Calculated properties

compound, case, functional, remark, result
"hydroxylated α-cristobalite SiO2(101) (4.9 OH/nm², single silanols)", "etch step (*O)3Si(OCH3) + HF(g) → (*O)3SiF + CH3OH(g) (HF replacing OCH3), 1.63 nm² cell", transition-state theory on HSE06-D3(BJ)//r2SCAN+rVV10 with a ωB97M-V cluster correction, r2SCAN+rVV10 missed its lab check on barriers, "log10 of the rate of crossing the barrier in s⁻¹ (from the gas at 1 Torr, per free site, 250 °C) -3.4; log10 of the rate of crossing the barrier in s⁻¹ (from the gas at 1 Torr, per free site, 600 °C) -1.2; log10 of the rate constant of crossing the barrier in s⁻¹ (from the adsorbed state, 25 °C) -7.7; log10 of the rate constant of crossing the barrier in s⁻¹ (from the adsorbed state, 250 °C) 0.9; log10 of the rate constant of crossing the barrier in s⁻¹ (from the adsorbed state, 600 °C) 5.5"
H-terminated Si(110) except at the reaction site, "reaction Ge2H6(g) → GeH3* + GeH3* (dissociative adsorption) at two bonded surface atoms (bare Si and bare Si), 1.25 nm² cell", transition-state theory on RPBE//r2SCAN+rVV10, r2SCAN+rVV10 missed its lab check on barriers, "log10 of the rate of crossing the barrier in s⁻¹ (from the gas at 1 Torr, per free site, 400 °C) -2.9; log10 of the rate of crossing the barrier in s⁻¹ (from the gas at 1 Torr, per free site, 600 °C) -1.8; log10 of the rate of crossing the barrier in s⁻¹ (from the gas at 1 Torr, per free site, 800 °C) -1.0; log10 of the rate of crossing the barrier in s⁻¹ (from the gas at 1 Torr, per free site, 1000 °C) -0.5"